First-principles data

With WC, we obtain for Cs₂Fe₂TeI₇ (P1) (middle dopant pair) (remark: not the ground state) a net spin magnetization integrated over the cell of 18 Bohr magnetons and a largest local spin magnetic moment μ_spin of 3.664 Bohr magnetons.
With r2SCAN+SOC, we obtain for a (112̄0) slab of ordered W₀.₅Mo₀.₅Ge (P6̄m2) (slab thickness = 11.1 Å) an average DOS within approximately ±0.2 eV of the Fermi level of 0.375 states/eV per atom.
With PET-OMAD-S (machine-learned potential), we obtain for Zr₆InC (R3̄) (remark: without LO-TO splitting) a highest Γ-point phonon frequency of 591 cm⁻¹.
Calculations on RuPd₂Ni₃GeSi₂ (Amm2) with PBEsol yield an enthalpy of formation of -0.5 eV/atom.
Calculations on Br-site S (site 1 of 2) in Ag₂SnGeBr₆ (R3) (1/18 substitution) with r²SCAN yield a ΔE_sub of 1.4 eV.
Calculations on RhNiSi₂Ge₂ (Cm) with r²SCAN yield a density of 6.676 g/cm3, an average distance from each atom to its closest neighbor of 2.413 Å, a mean Si–neighbor distance (4 nearest neighbors) of 2.448 Å and a mean Ge–neighbor distance (4 nearest neighbors) of 2.449 Å.
Calculations on a neutral native S interstitial in MgScS₂ (R3̄m) (28-atom simulation cell) with r²SCAN yield an average DOS within approximately ±0.4 eV of the Fermi level of 0.331 states/eV per atom.
With TPSS, we obtain for Ti-site La in Cu3Au-type TiIr₃ (1/8 substitution) an average DOS within approximately ±0.4 eV of the Fermi level of 0.770 states/eV per atom.